First-principles data

r2SCAN gives rhombohedral GdKSe2 (space group R-3m) (on the lattice of GdTlSe2) a bulk modulus of 38 GPa. PBEsol predicts that Sc3Pd4Zn2 (space group C2/m) has a bulk modulus of 120 GPa.